Compound	Space group	Functional	Result
CuZnLi2Fr2Po4	C222	r2SCAN	average nearest-neighbor distance around Cu (CN = 4) 2.768 Å
CuFe2Ca3O6	C2/m	r2SCAN	average nearest-neighbor distance around Cu (CN = 4) 1.995 Å; average nearest-neighbor distance around Fe (CN = 4) 1.914 Å